r2SCAN run on Ti5Se4 (I4/m, tetragonal), (110) facet, 20.3 Å slab finished: γ_surf = 0.57 J m⁻²
PBEsol run on Mn2Hg5 (P4/mbm), (100) surface, 4.9 Å film finished: γ_surf = 0.69 J m⁻²
HSE06 run on LaAs2 (P21/c, monoclinic), (001) facet, 20.3 Å slab finished: γ_surf = 1.00 J m⁻²
r2SCAN run on Co4Cu3 (R-3m, rhombohedral), (11-20) facet, 4.9 Å slab finished: γ_surf = 2.25 J m⁻²